Computed values

According to r2SCAN, TiN (space group Fm-3m) (pure shear stress on the (111) plane in the [1-10] direction) has an interatomic distance of the most elongated Ti-N neighbor pair at 17.5% applied shear strain of 2.285 Å.